| compound | symmetry | case | method | remark | result |
|---|---|---|---|---|---|
| Cu2InSi | P21/m | - | r2SCAN | - | DOS near EF (about ±0.2 eV) 0.274 states/eV per atom |
| Mg3BN3 | P4/mmm | Cd(B) defect, 1/4 substitution | HSEsol | - | calculated max. energy gap near EF 1.282 eV; calculated energy separation between the highest filled and lowest empty states 0.000 eV; net spin magnetization integrated over the cell 1 μ_B; maximum site-projected spin moment 0.206 μ_B |
| PtSSe | P3m1 | Se(Pt)× defect (next to 6 S), calculated in a cell of 36 atoms | r²SCAN+rVV10 | - | DOS near EF (about ±0.4 eV) 0.109 states/eV per atom |
| TiMo6Co | C2/m | neutral Co-on-Mo antisite (next to 2 Co, 10 Mo and 2 Ti), 24-atom cell, from the pure elements | HSE06 | doubtful: it includes the strain energy of another functional's geometry | formation enthalpy 0.11 eV |